Computed values

* SrCu2O2 (space group I41/amd): DD-r²SCANH with spin-orbit coupling offset of the lowest direct gap above the band gap computed with DD-r²SCANH 0.00 eV
* Cd2SnS4(001) surface (space group I-4): HSE06, with the vacuum from r²SCAN+rVV10 IP (HSE06) 6.46 eV, depth of the HSE06 conduction band edge below the vacuum level at the most stable surface 4.00 eV
* β-tungsten diphosphide(041) surface: r²SCAN+rVV10 γ_surf 2.15 J m⁻²
* GaAs: GaAs with 2 N and 1 H added, and 2 As and 1 Ga removed, in charge state −2, structure 17218a: PBEsol E − E_start -0.35 eV
* RbLaBe4N4 (space group P4/nbm): HSE06 calculated bandgap 2.79 eV
* Ac2OsSiAs (space group P4/nmm): r2SCAN magnetic moment per atom 0.00 μ_B/atom
* In2ThBr6 (space group C2/c): r²SCAN+rVV10 E_form -1.43 eV/atom
* KNaSO4 (space group P-3m1): PET-MAD corrected by r²SCAN, by classical dynamics (remark: an upper limit) log10 Na self-diffusivity (or upper limit) in MD simulations with a DFT-corrected force field at T = 600 K and 2% Na-site vacancy concentration -7.15 cm²/s, log₁₀ of the 600 K Na ionic conductivity σ (Na vacancy fraction 2%, may be an upper limit) -2.69 log₁₀ of S/cm
* WSeBr (space group F-43m): HSE06+D3 V/N 20.8 Å³/atom
* AcOSe (space group Cmce): r2SCAN ρ 7.72 g/cm³, E_compound − E_competing phases 16 meV atom⁻¹, cohesive energy E_c 5.79 eV/atom
* LaLuAg2Pb2(0001) surface (space group P3m1): r2SCAN (remark: on the second side of (0001), nearest to La) CH4 dissociated-state energy with the fragments next to each other (r2SCAN meta-GGA) 0.04 eV
* Na2SiTeO6 (space group P-1): a fit to the RPA's screening (on r²SCAN's bands) range-separation parameter μ 1.40 Å⁻¹
* ThSbCl (space group P4/nmm): r²SCAN+D4 magnetic moment per atom 0.00 μ_B/atom
* GdPd2Cu3 (space group Imm2): r2SCAN (remark: the magnetic order is undecided) magnetic moment per atom 0.00 μ_B/atom
* tribarium diphosphide (space group R-3c): r²SCAN+rVV10 ρ 3.86 g/cm³, E_compound − E_competing phases 69 meV atom⁻¹, cohesive energy E_c 3.94 eV/atom
* NbC-gated GaN with a 10-monolayer nitride barrier (layer sequence 9×Al, 1×Ga) and In in channel monolayer 3 at strain ε = −2.4%: PBEsol (remark: planes in order from the GaN) 2DEG sheet density 13.3 10¹²/cm², minimum nitride-plane buckling 0.60 angstrom, 2DEG depth z_2DEG 5.79 angstrom